Calculations on a Cl atom (in Cl3Hf; bonded to Hf; Cl-Hf 2.30 Å) of reacted HfCl4 (split into Cl3Hf (on Al and O) and Cl (on Al)) on bare amorphous Al<sub>2</sub>O<sub>3</sub> substrate (areal coverage of 0.90 per square nanometer) with r2SCAN ΔSCF on r2SCAN+rVV10 geometries (remark: its lab check passed, but had no case like this; one small patch, and a learned potential made the glass; other products may be lower) yield a Cl 2p3/2 binding energy (referenced to the vacuum level of the adsorbate-free surface, calibrated to one measured line) of 205.45 eV.